Ca3In2Ge4 [C2/m]; r²SCAN; formation energy from the elements: -0.50 eV per atom
hexagonal U2Zr [P6/mmm]; r²SCAN; formation energy from the elements: 0.13 eV per atom
trigonal In4NAsP2 [P3m1]; GGA-PBEsol; formation energy from the elements: -0.02 eV per atom
LiTiPb2O6 [I4/m]; SevenNet-0 (machine-learned potential); formation energy from the elements: -1.58 eV per atom
Ag2Ni2TeO6 [C2/m]; GGA-PBEsol; formation energy from the elements: -0.63 eV per atom
Mo2SSeTe2 [P3m1]; BEEF-vdW; formation energy from the elements: -0.45 eV per atom
W2GePt3 [Cm]; DFT-LDA (remark: doubtful: it includes the strain energy of another functional's geometry); formation energy from the elements: -0.12 eV per atom
tetragonal ZrGeSi4N8 [I-4]; BEEF-vdW; formation energy from the elements: -0.79 eV per atom
orthorhombic CdGa3 [Cmmm]; DFT-LDA (remark: doubtful: it includes the strain energy of another functional's geometry); formation energy from the elements: 0.06 eV per atom
monoclinic Cr3MnO8 [Cm]; HSE (remark: doubtful: it includes the strain energy of another functional's geometry); formation energy from the elements: -1.71 eV per atom
wolframite-type nickel(II) molybdate; r²SCAN; formation energy from the elements: -1.88 eV per atom; vs observed: NiMoO4 (C2/m): formation enthalpy = -251.3 kcal/mol (298 K)
monoclinic Mn2Hg3Se2Te3 [C2/m]; DFT-LDA (remark: doubtful: it includes the strain energy of another functional's geometry); formation energy from the elements: 0.03 eV per atom
tetragonal dimolybdenum nitride [P42/mnm]; PET-MAD-S 1.6 (machine-learned potential); formation energy from the elements: -0.31 eV per atom; vs observed: Mo2N (phase not stated): formation enthalpy = -19.5 kcal/mol, or -0.282 eV/atom (298.15 K, combustion calorimetry)
monoclinic AuCu2Sn4 [C2/m]; r²SCAN; formation energy from the elements: 0.02 eV per atom
rhombohedral TaTiSi2 [R-3m]; GGA-PBEsol; formation energy from the elements: -0.31 eV per atom
monoclinic HfSnSeTe3 [Pm]; HSE (remark: doubtful: it includes the strain energy of another functional's geometry); formation energy from the elements: -0.64 eV per atom